Formula & Case & Method & Forming Ti–C bond length [angstrom] & Ti–C Mayer bond order (forming bond) \\
\hline
gas-phase ligand-exchange TS for AlH(CH₃)₂ + TiCl₄ → AlH(CH₃)Cl + Ti(CH₃)Cl₃ & singlet reaction channel & ωB97X-D3(BJ) & 2.06 & 1.10 \\